First-principles data

Task: estimate the r2SCAN+rVV10 result for As1 N3 Th3 (R3m).
Answer: net magnetic moment 0.00 μB/atom

Task: estimate the r2SCAN+rVV10 result for Ba1 O6 Sr1 W1 Zn1 (F-43m).
Answer: net magnetic moment 0.00 μB/atom

Task: estimate the DFT-r2SCAN result for C1 Co1 Ho1 (P42/mmc) (remark: 4f moments left out).
Answer: net magnetic moment 0.00 μB/atom

Task: estimate the r2SCAN+rVV10 result for MgPdZn2 (I4/mmm).
Answer: net magnetic moment 0.00 μB/atom

Task: estimate the DFT-r2SCAN result for Ga1 Mn1 Ni2 (I4/mmm).
Answer: net magnetic moment 1.19 μB/atom
As measured, Ga1 Mn1 Ni2 (Fm-3m) has a saturation moment per atom of 1.04 μB.

Task: estimate the DFT-r2SCAN result for Bi8 Nb1 Pd7 Y8 (F-43m).
Answer: net magnetic moment 0.00 μB/atom

Task: estimate the r2SCAN+rVV10 result for H-phase Ti2CS.
Answer: net magnetic moment 0.00 μB/atom

Task: estimate the r2SCAN+rVV10 result for Al2 Mg1 N4 Si1 (Pmn21).
Answer: net magnetic moment 0.00 μB/atom

Q: What does r2SCAN+rVV10 give for Hf3Sn (P63/mmc)?
A: The net magnetic moment is 0.00 μB/atom.

Task: estimate the DFT-r2SCAN result for PdAs2 (palladium diarsenide) (Pnnm).
Answer: net magnetic moment 0.00 μB/atom

Q: What does r2SCAN+rVV10 give for Ag2GaBSe4 (I-4)?
A: The net magnetic moment is 0.00 μB/atom.

Task: estimate the DFT-r2SCAN result for Ni6 Ta1 Zr1 (P-6m2).
Answer: net magnetic moment 0.00 μB/atom